Relaxed structures from a DFT study of the reaction Al(N(CH3)2)3* → Al(N(CH3)2)2* + N(CH3)2* on Al-terminated RuAl(100) precovered with 1.9 PF3 per nm²

They can include metastable forms and reference structures, such as a clean host or a free molecule. Learned potentials proposed many of the starting structures, and made any amorphous part.

A slab (Al72F9P3Ru54), relaxed in rev-vdW-DF2 with the first 72 atoms held:
138
Lattice="12.6974 0 0 0 12.6974 0 0 0 25" pbc="T T F"
Al 0 0 6
Al 4.233 0 6
Al 8.465 0 6
Al 2.116 2.116 6
Al 6.349 2.116 6
Al 10.581 2.116 6
Al 0 4.233 6
Al 4.233 4.233 6
Al 8.465 4.233 6
Al 2.116 6.349 6
Al 6.349 6.349 6
Al 10.581 6.349 6
Al 0 8.465 6
Al 4.233 8.465 6
Al 8.465 8.465 6
Al 2.116 10.581 6
Al 6.349 10.581 6
Al 10.581 10.581 6
Ru 2.116 0 7.496
Ru 6.349 0 7.496
Ru 10.581 0 7.496
Ru 0 2.116 7.496
Ru 4.233 2.116 7.496
Ru 8.465 2.116 7.496
Ru 2.116 4.233 7.496
Ru 6.349 4.233 7.496
Ru 10.581 4.233 7.496
Ru 0 6.349 7.496
Ru 4.233 6.349 7.496
Ru 8.465 6.349 7.496
Ru 2.116 8.465 7.496
Ru 6.349 8.465 7.496
Ru 10.581 8.465 7.496
Ru 0 10.581 7.496
Ru 4.233 10.581 7.496
Ru 8.465 10.581 7.496
Al 0 0 8.993
Al 4.233 0 8.993
Al 8.465 0 8.993
Al 2.116 2.116 8.993
Al 6.349 2.116 8.993
Al 10.581 2.116 8.993
Al 0 4.233 8.993
Al 4.233 4.233 8.993
Al 8.465 4.233 8.993
Al 2.116 6.349 8.993
Al 6.349 6.349 8.993
Al 10.581 6.349 8.993
Al 0 8.465 8.993
Al 4.233 8.465 8.993
Al 8.465 8.465 8.993
Al 2.116 10.581 8.993
Al 6.349 10.581 8.993
Al 10.581 10.581 8.993
Ru 2.116 0 10.489
Ru 6.349 0 10.489
Ru 10.581 0 10.489
Ru 0 2.116 10.489
Ru 4.233 2.116 10.489
Ru 8.465 2.116 10.489
Ru 2.116 4.233 10.489
Ru 6.349 4.233 10.489
Ru 10.581 4.233 10.489
Ru 0 6.349 10.489
Ru 4.233 6.349 10.489
Ru 8.465 6.349 10.489
Ru 2.116 8.465 10.489
Ru 6.349 8.465 10.489
Ru 10.581 8.465 10.489
Ru 0 10.581 10.489
Ru 4.233 10.581 10.489
Ru 8.465 10.581 10.489
Al 10.581 2.116 11.949
Al 4.233 0.014 11.97
Al 2.127 2.116 11.992
Al 6.338 2.116 11.992
Al 0.004 4.24 11.972
Al 4.233 4.218 11.971
Al 8.461 4.24 11.972
Al 10.581 6.323 11.964
Al 2.12 6.351 11.963
Al 6.345 6.351 11.963
Al 0.015 8.465 11.957
Al 4.232 8.465 11.974
Al 8.45 8.465 11.957
Al 2.12 10.579 11.963
Al 6.345 10.579 11.963
Al 10.581 10.607 11.964
Al 0.004 12.689 11.971
Al 8.461 12.69 11.972
Ru 10.581 8.465 13.426
Ru 2.108 0.021 13.521
Ru 6.357 0.021 13.521
Ru 10.581 0.049 13.518
Ru 8.502 2.116 13.483
Ru 12.66 2.116 13.482
Ru 2.108 4.211 13.521
Ru 6.357 4.211 13.521
Ru 10.581 4.184 13.518
Ru 4.233 6.348 13.523
Ru 8.475 6.372 13.504
Ru 12.688 6.372 13.504
Ru 4.233 10.581 13.523
Ru 8.475 10.557 13.505
Ru 12.687 10.557 13.505
Ru 4.232 2.116 13.618
Ru 2.076 8.465 13.578
Ru 6.389 8.465 13.578
Al 4.233 4.242 14.798
Al 2.092 6.324 14.771
Al 6.373 6.324 14.771
Al 10.581 6.27 14.833
Al 4.233 8.465 14.768
Al 2.092 10.605 14.772
Al 6.374 10.605 14.771
Al 10.581 10.66 14.836
Al 4.232 12.688 14.798
Al 2.009 2.116 14.949
Al 6.456 2.116 14.949
Al 8.479 4.298 14.868
Al 12.683 4.297 14.867
Al 8.596 8.465 14.93
Al 12.567 8.465 14.93
Al 8.479 12.633 14.864
Al 12.683 12.633 14.864
Al 10.582 2.117 15.02
F 10.582 6.415 16.623
F 10.581 10.521 16.624
F 0.121 0.039 16.651
F 8.343 0.039 16.652
F 0.123 4.202 16.65
F 8.341 4.204 16.651
P 10.583 8.463 16.73
P 0.168 2.112 16.784
P 8.295 2.111 16.785
F 10.586 8.461 18.346
F 0.453 2.106 18.379
F 8.006 2.104 18.379

A slab (Al72F9P3Ru54), relaxed in rev-vdW-DF2 with the first 72 atoms held:
138
Lattice="12.6974 0 0 0 12.6974 0 0 0 25" pbc="T T F"
Al 0 0 6
Al 4.233 0 6
Al 8.465 0 6
Al 2.116 2.116 6
Al 6.349 2.116 6
Al 10.581 2.116 6
Al 0 4.233 6
Al 4.233 4.233 6
Al 8.465 4.233 6
Al 2.116 6.349 6
Al 6.349 6.349 6
Al 10.581 6.349 6
Al 0 8.465 6
Al 4.233 8.465 6
Al 8.465 8.465 6
Al 2.116 10.581 6
Al 6.349 10.581 6
Al 10.581 10.581 6
Ru 2.116 0 7.496
Ru 6.349 0 7.496
Ru 10.581 0 7.496
Ru 0 2.116 7.496
Ru 4.233 2.116 7.496
Ru 8.465 2.116 7.496
Ru 2.116 4.233 7.496
Ru 6.349 4.233 7.496
Ru 10.581 4.233 7.496
Ru 0 6.349 7.496
Ru 4.233 6.349 7.496
Ru 8.465 6.349 7.496
Ru 2.116 8.465 7.496
Ru 6.349 8.465 7.496
Ru 10.581 8.465 7.496
Ru 0 10.581 7.496
Ru 4.233 10.581 7.496
Ru 8.465 10.581 7.496
Al 0 0 8.993
Al 4.233 0 8.993
Al 8.465 0 8.993
Al 2.116 2.116 8.993
Al 6.349 2.116 8.993
Al 10.581 2.116 8.993
Al 0 4.233 8.993
Al 4.233 4.233 8.993
Al 8.465 4.233 8.993
Al 2.116 6.349 8.993
Al 6.349 6.349 8.993
Al 10.581 6.349 8.993
Al 0 8.465 8.993
Al 4.233 8.465 8.993
Al 8.465 8.465 8.993
Al 2.116 10.581 8.993
Al 6.349 10.581 8.993
Al 10.581 10.581 8.993
Ru 2.116 0 10.489
Ru 6.349 0 10.489
Ru 10.581 0 10.489
Ru 0 2.116 10.489
Ru 4.233 2.116 10.489
Ru 8.465 2.116 10.489
Ru 2.116 4.233 10.489
Ru 6.349 4.233 10.489
Ru 10.581 4.233 10.489
Ru 0 6.349 10.489
Ru 4.233 6.349 10.489
Ru 8.465 6.349 10.489
Ru 2.116 8.465 10.489
Ru 6.349 8.465 10.489
Ru 10.581 8.465 10.489
Ru 0 10.581 10.489
Ru 4.233 10.581 10.489
Ru 8.465 10.581 10.489
Al 4.237 0.018 11.975
Al 8.453 0.007 11.962
Al 2.139 2.119 11.974
Al 6.338 2.118 11.989
Al 10.569 2.119 11.955
Al 4.235 4.226 11.991
Al 8.458 4.228 11.965
Al 0.005 4.25 11.963
Al 2.131 6.35 11.973
Al 10.578 6.329 11.96
Al 6.335 6.353 11.975
Al 0.018 8.461 11.957
Al 4.235 8.453 11.995
Al 8.445 8.462 11.963
Al 2.11 10.579 11.972
Al 6.355 10.574 11.972
Al 10.578 10.6 11.954
Al 0.011 12.683 11.963
Ru 0.004 2.12 13.436
Ru 10.578 8.465 13.43
Ru 2.133 0.01 13.515
Ru 10.591 0.034 13.496
Ru 2.106 4.215 13.525
Ru 6.343 4.232 13.547
Ru 10.597 4.203 13.512
Ru 8.471 6.366 13.506
Ru 12.685 6.374 13.503
Ru 12.673 10.55 13.493
Ru 4.236 10.584 13.457
Ru 8.481 10.561 13.495
Ru 6.325 12.681 13.528
Ru 4.184 2.068 13.642
Ru 8.502 2.119 13.561
Ru 4.235 6.389 13.586
Ru 2.096 8.475 13.557
Ru 6.374 8.482 13.575
Al 8.475 12.675 14.749
Al 6.356 2.088 14.783
Al 4.205 4.236 14.792
Al 8.491 4.252 14.77
Al 10.58 6.284 14.843
Al 2.086 6.353 14.78
Al 6.378 6.37 14.803
Al 2.033 10.594 14.841
Al 10.578 10.658 14.841
Al 0.01 12.628 14.81
Al 10.706 2.115 14.93
Al 0.001 4.308 14.868
Al 8.58 8.471 14.923
Al 12.584 8.468 14.908
Al 4.232 8.59 14.927
Al 6.442 10.585 14.902
Al 1.983 2.099 14.951
Al 4.216 12.567 14.963
F 0 0.088 16.623
F 0.035 4.227 16.638
F 10.516 6.398 16.63
F 10.533 10.532 16.632
P 0.007 2.058 16.746
P 10.523 8.475 16.743
F 2.198 10.592 16.654
F 6.367 10.619 16.669
P 4.173 10.601 16.774
F 0.048 2.017 18.363
F 10.409 8.478 18.355
F 4.124 10.659 18.393

A slab (Al72F9P3Ru54), relaxed in rev-vdW-DF2 with the first 72 atoms held:
138
Lattice="12.6974 0 0 0 12.6974 0 0 0 25" pbc="T T F"
Al 0 0 6
Al 4.233 0 6
Al 8.465 0 6
Al 2.116 2.116 6
Al 6.349 2.116 6
Al 10.581 2.116 6
Al 0 4.233 6
Al 4.233 4.233 6
Al 8.465 4.233 6
Al 2.116 6.349 6
Al 6.349 6.349 6
Al 10.581 6.349 6
Al 0 8.465 6
Al 4.233 8.465 6
Al 8.465 8.465 6
Al 2.116 10.581 6
Al 6.349 10.581 6
Al 10.581 10.581 6
Ru 2.116 0 7.496
Ru 6.349 0 7.496
Ru 10.581 0 7.496
Ru 0 2.116 7.496
Ru 4.233 2.116 7.496
Ru 8.465 2.116 7.496
Ru 2.116 4.233 7.496
Ru 6.349 4.233 7.496
Ru 10.581 4.233 7.496
Ru 0 6.349 7.496
Ru 4.233 6.349 7.496
Ru 8.465 6.349 7.496
Ru 2.116 8.465 7.496
Ru 6.349 8.465 7.496
Ru 10.581 8.465 7.496
Ru 0 10.581 7.496
Ru 4.233 10.581 7.496
Ru 8.465 10.581 7.496
Al 0 0 8.993
Al 4.233 0 8.993
Al 8.465 0 8.993
Al 2.116 2.116 8.993
Al 6.349 2.116 8.993
Al 10.581 2.116 8.993
Al 0 4.233 8.993
Al 4.233 4.233 8.993
Al 8.465 4.233 8.993
Al 2.116 6.349 8.993
Al 6.349 6.349 8.993
Al 10.581 6.349 8.993
Al 0 8.465 8.993
Al 4.233 8.465 8.993
Al 8.465 8.465 8.993
Al 2.116 10.581 8.993
Al 6.349 10.581 8.993
Al 10.581 10.581 8.993
Ru 2.116 0 10.489
Ru 6.349 0 10.489
Ru 10.581 0 10.489
Ru 0 2.116 10.489
Ru 4.233 2.116 10.489
Ru 8.465 2.116 10.489
Ru 2.116 4.233 10.489
Ru 6.349 4.233 10.489
Ru 10.581 4.233 10.489
Ru 0 6.349 10.489
Ru 4.233 6.349 10.489
Ru 8.465 6.349 10.489
Ru 2.116 8.465 10.489
Ru 6.349 8.465 10.489
Ru 10.581 8.465 10.489
Ru 0 10.581 10.489
Ru 4.233 10.581 10.489
Ru 8.465 10.581 10.489
Al 2.119 2.113 11.962
Al 6.345 2.111 11.956
Al 10.58 2.134 11.961
Al 0.003 4.217 11.963
Al 4.232 4.245 11.963
Al 8.464 4.242 11.963
Al 6.347 6.341 11.989
Al 2.125 6.358 11.97
Al 10.574 6.356 11.963
Al 0.004 8.482 11.991
Al 4.228 8.459 11.972
Al 8.468 8.462 11.973
Al 2.118 10.575 11.973
Al 6.346 10.597 11.972
Al 10.58 10.553 11.973
Al 0.013 12.695 11.957
Al 4.23 12.691 11.977
Al 8.456 12.69 11.963
Ru 10.582 12.694 13.435
Ru 4.232 2.117 13.525
Ru 8.475 2.098 13.505
Ru 12.682 2.086 13.511
Ru 6.346 4.226 13.513
Ru 2.104 4.255 13.51
Ru 10.599 4.264 13.504
Ru 0.004 6.349 13.45
Ru 10.548 8.429 13.549
Ru 6.346 8.468 13.462
Ru 4.247 10.557 13.53
Ru 8.46 10.579 13.518
Ru 12.685 10.61 13.52
Ru 6.391 0.01 13.555
Ru 4.196 6.374 13.574
Ru 8.498 6.371 13.561
Ru 2.158 8.442 13.562
Ru 2.074 12.695 13.564
Al 8.486 4.231 14.748
Al 2.094 2.136 14.763
Al 6.372 2.124 14.784
Al 10.575 2.189 14.849
Al 4.212 4.247 14.772
Al 0.001 8.529 14.837
Al 2.114 10.562 14.78
Al 4.234 12.681 14.75
Al 12.568 0.001 14.937
Al 0.001 4.16 14.86
Al 6.352 6.297 14.858
Al 10.695 6.343 14.94
Al 8.363 8.482 14.922
Al 10.56 10.505 14.854
Al 6.37 10.641 14.884
Al 8.586 12.683 14.916
Al 2.005 6.346 14.956
Al 4.343 8.467 14.968
F 10.523 2.087 16.631
F 0.062 4.243 16.638
F 0.044 8.388 16.64
F 6.328 6.385 16.654
F 6.316 10.555 16.673
F 10.549 10.654 16.652
P 0.054 6.369 16.76
P 6.309 8.46 16.786
P 10.541 12.686 16.75
F 0.16 6.393 18.375
F 6.212 8.444 18.403
F 10.478 12.683 18.366

A slab (Al72F9P3Ru54), relaxed in rev-vdW-DF2 with the first 72 atoms held:
138
Lattice="12.6974 0 0 0 12.6974 0 0 0 25" pbc="T T F"
Al 0 0 6
Al 4.233 0 6
Al 8.465 0 6
Al 2.116 2.116 6
Al 6.349 2.116 6
Al 10.581 2.116 6
Al 0 4.233 6
Al 4.233 4.233 6
Al 8.465 4.233 6
Al 2.116 6.349 6
Al 6.349 6.349 6
Al 10.581 6.349 6
Al 0 8.465 6
Al 4.233 8.465 6
Al 8.465 8.465 6
Al 2.116 10.581 6
Al 6.349 10.581 6
Al 10.581 10.581 6
Ru 2.116 0 7.496
Ru 6.349 0 7.496
Ru 10.581 0 7.496
Ru 0 2.116 7.496
Ru 4.233 2.116 7.496
Ru 8.465 2.116 7.496
Ru 2.116 4.233 7.496
Ru 6.349 4.233 7.496
Ru 10.581 4.233 7.496
Ru 0 6.349 7.496
Ru 4.233 6.349 7.496
Ru 8.465 6.349 7.496
Ru 2.116 8.465 7.496
Ru 6.349 8.465 7.496
Ru 10.581 8.465 7.496
Ru 0 10.581 7.496
Ru 4.233 10.581 7.496
Ru 8.465 10.581 7.496
Al 0 0 8.993
Al 4.233 0 8.993
Al 8.465 0 8.993
Al 2.116 2.116 8.993
Al 6.349 2.116 8.993
Al 10.581 2.116 8.993
Al 0 4.233 8.993
Al 4.233 4.233 8.993
Al 8.465 4.233 8.993
Al 2.116 6.349 8.993
Al 6.349 6.349 8.993
Al 10.581 6.349 8.993
Al 0 8.465 8.993
Al 4.233 8.465 8.993
Al 8.465 8.465 8.993
Al 2.116 10.581 8.993
Al 6.349 10.581 8.993
Al 10.581 10.581 8.993
Ru 2.116 0 10.489
Ru 6.349 0 10.489
Ru 10.581 0 10.489
Ru 0 2.116 10.489
Ru 4.233 2.116 10.489
Ru 8.465 2.116 10.489
Ru 2.116 4.233 10.489
Ru 6.349 4.233 10.489
Ru 10.581 4.233 10.489
Ru 0 6.349 10.489
Ru 4.233 6.349 10.489
Ru 8.465 6.349 10.489
Ru 2.116 8.465 10.489
Ru 6.349 8.465 10.489
Ru 10.581 8.465 10.489
Ru 0 10.581 10.489
Ru 4.233 10.581 10.489
Ru 8.465 10.581 10.489
Al 10.579 6.342 11.945
Al 0.012 8.465 11.947
Al 10.579 10.588 11.945
Al 4.234 0.015 12.008
Al 8.454 0.013 11.963
Al 2.143 2.116 11.984
Al 6.332 2.116 11.999
Al 10.571 2.116 11.961
Al 0.009 4.239 11.964
Al 4.234 4.216 12.007
Al 8.454 4.22 11.963
Al 2.119 6.338 11.969
Al 6.348 6.344 11.971
Al 4.234 8.465 11.955
Al 8.451 8.465 11.95
Al 2.12 10.593 11.97
Al 6.348 10.586 11.972
Al 0.009 12.691 11.964
Ru 0.002 2.116 13.446
Ru 2.128 0.012 13.533
Ru 10.591 0.023 13.516
Ru 2.128 4.221 13.534
Ru 6.326 4.245 13.545
Ru 10.592 4.209 13.516
Ru 8.464 6.344 13.495
Ru 4.238 6.389 13.492
Ru 12.692 6.353 13.491
Ru 2.161 8.465 13.518
Ru 6.307 8.466 13.536
Ru 10.578 8.465 13.504
Ru 4.239 10.539 13.496
Ru 8.463 10.585 13.494
Ru 12.692 10.577 13.492
Ru 6.326 12.684 13.545
Ru 8.503 2.116 13.561
Ru 4.181 2.116 13.674
Al 10.58 6.335 14.745
Al 0.025 8.465 14.735
Al 8.444 8.465 14.735
Al 10.579 10.595 14.745
Al 6.353 2.116 14.794
Al 8.47 4.24 14.772
Al 2.063 6.353 14.839
Al 2.064 10.578 14.839
Al 8.469 12.69 14.772
Al 10.699 2.116 14.94
Al 0.012 4.292 14.852
Al 6.411 6.366 14.905
Al 6.411 10.565 14.908
Al 0.012 12.638 14.852
Al 1.985 2.116 14.954
Al 4.215 4.345 14.962
Al 4.215 12.587 14.966
Al 4.238 8.462 15.057
F 12.628 0.044 16.643
F 12.629 4.19 16.643
F 2.2 6.331 16.658
F 6.406 6.305 16.667
F 2.202 10.614 16.659
F 6.415 10.64 16.668
P 12.616 2.116 16.761
P 4.163 6.275 16.793
P 4.16 10.68 16.8
F 12.502 2.115 18.376
F 4.096 6.166 18.407
F 4.084 10.834 18.41
